Al₄TeSe₂S in P3m1 was studied in SevenNet-l3i5+D3(BJ) (machine-learned potential), where its bulk modulus K equals 23 GPa.